Compound & Space group & Case & Method & Remark & Result \\
\hline
Ag2CdGeS2Te2 & Fmm2 & - & PBEsol & without LO-TO splitting & highest zone-center phonon frequency 313 cm⁻¹ \\
C15 NbCr2 & Fd-3m & +2.4% uniaxial strain along [110], other dimensions held & PET-OMat-S (machine-learned potential) & without LO-TO splitting & highest zone-center phonon frequency 370 cm⁻¹ \\
CsSr2O6I & R-3 & - & r2SCAN & - & formation energy -1.9 eV per atom \\
La2Y2PSbBi2 & P2/m & -2.4% biaxial strain in the (100) plane & r2SCAN & - & longest distance from La to its first shell of neighbours 3.247 Å; strain normal to the (100) plane 2.183 % \\